Calculated properties

At the PBEsol level, Ga2SiO5 (Pnma) shows a cell volume per atom of 11.3 Å^3/atom.